Simulation summary

- GaPOS3 (P1), +2.4% uniaxial strain along [001], other dimensions held: SevenNet-0 (machine-learned potential) energy relative to the unstrained cell 1.516 meV/atom, uniaxial stress, positive in tension 0.915 GPa
- Ca2HgF6 (Immm), +2.4% biaxial strain in the (001) plane, other dimensions held: GLLB-SC calculated band gap 5.93 eV
- TiTaCr₄ (F4̄3m, no. 216), (110) in-plane biaxial strain of +2%: HSE06 calculated band gap 0.00 eV
- RbTaOI₄ (C2, no. 5): rVV10 bulk modulus 19 GPa
- SrNiSeO₆ (P312, no. 149): LDA formation energy -1.62 eV/atom
- SnZnSe₂ (Cm, no. 8): PBEsol lowest optical phonon at the zone centre (negative if imaginary) 45.10 cm⁻¹, mean electronic relative permittivity 10.09, long-wavelength refractive index (mean over directions) 3.176
- BaCaBiAsO₆ (R3, no. 146): SOGGA11 mean electronic relative permittivity 5.397, long-wavelength refractive index (mean over directions) 2.323, birefringence (extraordinary less ordinary index) -0.102
- In₃Al₂As₄Sb (Imm2, no. 44): PET-OMat-S (machine-learned potential) shear modulus (Hill average) 27.68 GPa, Young's modulus (Hill average) 70.50 GPa, Poisson's ratio (Hill average) 0.274, Vickers hardness (empirical estimate) 4.180 GPa, longitudinal speed of sound in a polycrystal 4.297 km/s, transverse speed of sound in a polycrystal 2.399 km/s
- Hf₂Mo₃Pt (R3̄m, no. 166): rev-vdW-DF2 (remark: without LO-TO splitting) highest zone-center phonon frequency 305 cm-1
- B3GaSb4 (P3m1): SevenNet-0 (machine-learned potential) formation energy 0.31 eV/atom
- Hf₂Ti₂SSe₇ (P3m1, no. 156): r²SCAN (remark: doubtful: it includes the strain energy of another functional's geometry) formation energy -1.44 eV/atom
- ordered Hf₁.₅Ti₁.₅In (C222, no. 21): PET-OMAD-S (machine-learned potential) bulk modulus 109 GPa
- Pb₆S₃SeTe₂ (C2/m, no. 12), shear strain of +1.8% between the [010] and [100] directions: HSE06 calculated band gap 0.87 eV
- CsAcTeSe (R3m, no. 160), ε_[112̄0] = +1%, uniaxial: r2SCAN+D4 energy relative to the unstrained cell 0.505 meV/atom, uniaxial stress, positive in tension 0.383 GPa
- Na₂HfWO₆ (R3̄, no. 148): HISS+SOC lowest optical phonon at the zone centre (negative if imaginary) 33.64 cm⁻¹
- Sc₂CF₂ (R3̄m, no. 166), +2.25% equibiaxial strain in (0001), other strain components zero: r2SCAN+D3(BJ) (remark: without LO-TO splitting) highest zone-center phonon frequency 656 cm-1
- Ag3Sb (Pmmn), +2.25% biaxial strain in the (010) plane, other dimensions held: LDA (VWN) density of states within about 0.2 eV of the Fermi level 0.252 states/eV per atom
- chalcopyrite CdSnAs2 (I-42d), -0.8% biaxial strain in the (110) plane: PBEsol energy relative to the unstrained cell 1.123 meV/atom, mean in-plane stress, positive in tension -0.807 GPa
- Mg2HfO4 (C2/m), -0.75% biaxial strain in the (100) plane: r2SCAN50 calculated band gap 8.80 eV
- CaZnGa4O8 (F-43m): r²SCAN formation energy -2.20 eV/atom
- MnGaGe (P4/nmm, no. 129), shear strain of +2.25% between the [110] and [001] directions: HSE12s (remark: doubtful; without LO-TO splitting) highest zone-center phonon frequency 238 cm-1
- Pt₃Pd (I4/mmm, no. 139): vdW-DF-C09 volume 14.9 Å³/atom
- AlAu (P-3m1), 4 + 4 superlattice: r²SCAN density 11.07 g/cm³, mean distance to the nearest neighbour 2.763 Å, lattice constant a 2.925 Å, lattice constant c 18.13 Å, mean distance from Al to its 12 nearest neighbours 2.846 Å, mean distance from Au to its 12 nearest neighbours 2.907 Å; vs expt.: AlAu (monoclinic B31, P21/m): density 10.7 g/cm³
- NiSi (Pmmn, no. 59), shear strain of +3.38% between the [001] and [010] directions: MS-B86bl density of states within about 0.2 eV of the Fermi level 0.269 states/eV per atom, mean Fermi velocity 5.896 10⁵ m/s, energy relative to the unstrained cell 5.330 meV/atom, shear stress 4.483 GPa
- NaAuBaSe₂ (P2/c, no. 13): DSH+SOC calculated band gap 3.38 eV
- MgYNO (P4/mmm, no. 123): TM formation energy -2.17 eV/atom
- Sc₃Pd₂Cu (P4/mmm, no. 123): r²SCAN density 6.478 g/cm³, mean distance to the nearest neighbour 2.827 Å, lattice constant a 3.276 Å, lattice constant c 9.822 Å, mean distance from the Cu site to its 14 nearest neighbours 3.012 Å
- Cu3Ga (Pm-3m): r2SCAN+D3(BJ) density of states within about 0.2 eV of the Fermi level 0.272 states/eV per atom, mean Fermi velocity 11.47 10⁵ m/s
- CaYPS (R3m, no. 160): PBEsol hole mass (harmonic mean over directions) 0.398 m_e
- Cd₂MgSTe₂ (P3m1, no. 156): PBEsol hole mass (harmonic mean over directions) 0.227 m_e, shear modulus (Hill average) 13.52 GPa, Young's modulus (Hill average) 36.76 GPa, elastic constant C11 65.47 GPa, elastic constant C12 32.88 GPa
- Ba₃Pb₃Sr₂Ta₄O₁₈ (P6̄, no. 174): r²SCAN volume 16.3 Å³/atom
- BaMgCd (P6̄m2, no. 187): HSE06 density of states within about 0.2 eV of the Fermi level 0.920 states/eV per atom, mean Fermi velocity 4.348 10⁵ m/s